We ran HSE06 on the (11-20) face of AgCl (silver(I) chloride) [R3m] (8.4 Å film) and found that its ionization potential is 7.4 eV. As measured, AgCl (Fm-3m) has an ionisation energy of 6 eV (photoemission threshold). When a neutral Ga vacancy defect (next to 3 As and 1 P) in ordered GaP0.6As0.4 [Imm2] (50-atom cell) is calculated with r2SCAN, the mean outward shift of the defect site's first shell of neighbours is -0.224 Å and the largest shift of a host atom is 0.284 Å. When a neutral Rh antisite on the La site in MgLaRh4 [F-43m] (24-atom cell, from the pure elements) is calculated with MACE-MPA-0 (machine-learned potential), the formation energy is 3.2 eV. When a neutral vanadium vacancy defect (site 3 of 3) in V3Cr3Mn2 [Pmmm] (32-atom cell) is calculated with r2SCAN, the mean outward shift of the defect site's first shell of neighbours is -0.014 Å and the largest shift of a host atom is 0.048 Å. We ran r2SCAN on the (10-10) surface of Nb6C5N [P-31m] (4.6 Å film) and found that its calculated band gap is 0.0 eV. When a neutral Mo vacancy defect (next to 6 Se) in ordered MoSe1.5Te0.5 [R3m] (24-atom cell, from the pure elements) is calculated with vdW-DF-cx (remark: doubtful: it includes the strain energy of another functional's geometry), the formation energy is 5.0 eV. When Ga3Al2N2P3 [I-4m2] is calculated with HSE06, the calculated band gap is 0.8 eV. We ran OFR2 on Sc2Mo2B3 [P-1] and found that its calculated band gap is 0.0 eV. When Hg2Zn3Se2S2Te [Pm] is calculated with PET-OMAD-S (machine-learned potential), the shear modulus (Hill average) is 20.24 GPa, the Young's modulus (Hill average) is 54.23 GPa, the highest zone-centre vibration of the computed cell is 305.0 cm⁻¹, the energy of mixing from Hg2Zn3Se4Te and Hg2Zn3S4Te in the R3m structure is 2.940 meV/atom, the Poisson's ratio (Hill average) is 0.340 and the longitudinal speed of sound in a polycrystal is 3.609 km/s. When Zr4CoAg [P4/mmm] is calculated with r2SCAN (remark: doubtful: it includes the strain energy of another functional's geometry), the formation energy is -0.2 eV per atom. We ran r2SCAN+D3(BJ) on substitutional Sb on the Si site in ordered SiS0.5Se1.5 [Cm] (12.5% Sb) and found that its lattice constant a is 11.52 Å, its lattice constant b is 5.871 Å, its lattice constant c is 5.614 Å, its mean distance from the doped site to its 4 nearest neighbours is 2.606 Å and its change in volume per atom is 2.301 %. We ran r2SCAN on the (0001) face of Ga3Bi [P6_3/mmc] (11.5 Å film) and found that its work function is 4.2 eV.